{"compound": "Ba2AgF6", "space_group": "Cmce", "method": "r²SCAN", "me* [m₀]": 5.70}
{"compound": "BaBi(SeO3)2Cl", "space_group": "Cmc2_1", "method": "r²SCAN", "me* [m₀]": 1.60}
{"compound": "MgMn2O8", "space_group": "P-3m1", "method": "r²SCAN+rVV10", "me* [m₀]": 3.30}
{"compound": "Ca9CdO10", "space_group": "C2/m", "method": "r²SCAN", "me* [m₀]": 0.52}
{"compound": "Ni2ScTaO6", "space_group": "R3", "method": "r²SCAN+U", "me* [m₀]": 4.90}
{"compound": "C11H12F2O4", "space_group": "C2", "method": "r²SCAN+rVV10", "me* [m₀]": 4.10}
{"compound": "Ag4ICl3", "space_group": "I-42m", "method": "r²SCAN+rVV10", "me* [m₀]": 0.29}
{"compound": "C12H13NO", "space_group": "P2_1", "method": "r²SCAN+rVV10", "me* [m₀]": 2.40}